DFT results

interstitial O near the interface of SiO2 on the polar faces of 4H-SiC, 0.7 Å into the amorphous SiO2 from interface 1, the Si face, (0001), of 4H-SiC against SiO2, bonded to 1 C + 1 Si at charge +2, bonded to 1 Si at charge -2 by HISS (remark: one site in one model; shallow levels aren't counted) -> stable charge with the Fermi level at the VBM of 4H-SiC 2 e, stable charge with the Fermi level at the CBM of 4H-SiC 0.00 e